| compound | symmetry | case | method | remark | result | observed |
|---|---|---|---|---|---|---|
| Ni<sub>2</sub>ScP<sub>2</sub> | P-3m1 | - | r²SCAN+rVV10 | - | volume per atom 14.2 Å³ per atom | - |
| Al<sub>5</sub>In<sub>2</sub>As<sub>7</sub> | R3m | - | GFN1-xTB (tight binding) | - | volume per atom 22.9 Å³ per atom | - |
| Ga<sub>3</sub>SbN<sub>3</sub>As | P3m1 | - | MACE-MPA-0 (machine-learned potential) | - | volume per atom 15.7 Å³ per atom | - |
| ZnNiRuTi | Pmmm | - | PET-OMat-S (machine-learned potential) | - | lowest optical phonon frequency at Γ (imaginary shown as negative) 142.0 1/cm | - |
| InScDy<sub>2</sub>O | P4/mmm | - | SevenNet-l3i5 (machine-learned potential) | without LO-TO splitting | highest-frequency Γ mode without LO–TO splitting 276 1/cm | - |
| Au<sub>9</sub>Ni<sub>2</sub>Li | P-3m1 | - | HISS | - | calculated E<sub>gap</sub> 0.00 eV | - |
| AlBNP | Pmm2 | uniaxial [001] strain of +1.2% | HSE06 hybrid DFT | - | density of states within about 0.2 eV of the Fermi energy 0.146 states/eV per atom | - |
| ordered K<sub>0.5</sub>Na<sub>0.5</sub>ZnSb | P-3m1 | - | HSE06 hybrid DFT | doubtful: it includes the strain energy of another functional's geometry | formation enthalpy -0.44 eV per atom | - |
| ordered Cd<sub>0.25</sub>Zn<sub>0.75</sub>Se<sub>0.5</sub>Te<sub>0.5</sub> | Pm | - | r2SCAN meta-GGA | - | effective mass of electrons 0.12 m_0 | - |
| ZnCoZr | Cmcm | - | r2SCAN meta-GGA | - | d<sub>max</sub> from Zr to its first coordination shell 3.324 angstrom | - |
| Zr<sub>6</sub>C | P-31m | - | HSE06 hybrid DFT | - | formation enthalpy -0.28 eV per atom | - |
| IrRuMoO<sub>6</sub> | P3m1 | - | r2SCAN meta-GGA | - | net spin moment 0.21 μB per atom | - |
| In<sub>2</sub>O<sub>3</sub> | C2/m | uniaxial [100] strain of -1.5% | PBE0 | - | calculated smallest direct gap 2.945 eV; strain energy E<sub>s</sub> 0.827 meV/atom; axial stress under uniaxial loading (tensile positive) -1.427 GPa | unstrained In2O3 (cubic, Ia-3): band gap 2.8 eV (direct) |
| Sn<sub>2</sub>MgBeAs<sub>4</sub> | I-4 | - | DFT (PBEsol) | - | K<sub>0</sub> 58 GPa | - |
| V2Pd | P4/nmm | - | r2SCAN meta-GGA | - | unit-cell parameter a 2.971 angstrom; cell length c 9.384 angstrom; density 8.353 g/cc; mean nearest-neighbour (NN) spacing 2.569 angstrom; shortest Pd–X distance (X in the first shell) 2.582 angstrom; d<sub>max</sub> from Pd to its first coordination shell 2.986 angstrom | - |
| CuAg<sub>3</sub> | P4/mmm | - | MS0 | - | volume per atom 15.5 Å³ per atom | - |
| ordered In<sub>2.5</sub>Ga<sub>0.5</sub>S<sub>4</sub> | I-4 | external pressure of 8 GPa | TM | doubtful: it relaxed to a cell whose proportions differ from the given one's by over 8% | volume per atom 18.1 Å³ per atom | - |
| La4S2TeSeH4 | C2/m | - | r²SCAN+D3(BJ) | - | average high-frequency dielectric constant 7.321; static refractive index n(0) averaged over directions 2.706 | - |
| AuSn2In | I-4m2 | - | DFT (PBEsol) | - | formation enthalpy 0.00 eV per atom | - |
| Pb<sub>3</sub>SiGe<sub>4</sub> | R3m | - | r2SCAN meta-GGA | - | lowest optical phonon frequency at Γ (imaginary shown as negative) 15.79 1/cm | - |
| In<sub>2</sub>Te | R-3m | - | DFT-LDA | - | density of states within about 0.2 eV of the Fermi energy 0.361 states/eV per atom | - |
| ordered GeS<sub>0.25</sub>Se<sub>0.5</sub>Te<sub>0.25</sub> | Cmmm | - | r2SCAN meta-GGA | - | formation enthalpy -0.09 eV per atom | - |
| Os<sub>3</sub>Nb | Pm-3m | - | HSE06 hybrid DFT | - | volume per atom 14.7 Å³ per atom | - |
| CdCaSe<sub>2</sub> | P4/mmm | - | DFT (PBEsol) | without LO-TO splitting | highest-frequency Γ mode without LO–TO splitting 218 1/cm | - |